DFT results

1. monoclinic Hf2ZrO [Cc], +1% (001) biaxial strain: r2SCAN meta-GGA average volume per atom 17.7 Å^3/atom
2. orthorhombic ordered Si0.5Ge0.5 [Pmma]: HSE06 hybrid DFT calculated energy gap 0.92 eV; vs expt.: Si0.5Ge0.5 (alloy, amorphous): optical gap 1.45 eV (film, hydrogenated a-Si,Ge:H, about 50 at.% Ge, glow discharge, Tauc plot)
3. Hf3GaC [Cmcm]: r2SCAN meta-GGA E_f -0.80 eV atom⁻¹
4. orthorhombic ordered NbW0.5Mo2.5 [Imm2]: MACE-MPA-0 (machine-learned potential) (remark: without LO-TO splitting) highest phonon wavenumber at q = 0 (without LO–TO splitting) 258 cm⁻¹
5. orthorhombic YCd4 [Pmma]: DFT-LDA (remark: doubtful: it includes the strain energy of another functional's geometry) E_f -0.26 eV atom⁻¹
6. tetragonal CuAl3P2Se2 [P-4m2]: MACE-MPA-0 (machine-learned potential) bulk elastic modulus 75 GPa
7. tetragonal ordered W0.75Mo0.25O3 [I4mm], +2% (110) biaxial strain: r2SCAN meta-GGA (remark: doubtful) average electron effective mass 0.27 m0
8. tetragonal Hf2MnIr2NiAl2 [P-4m2], fixed Ti2MnIr2NiAl2 cell: BLYP calculated energy gap 0.00 eV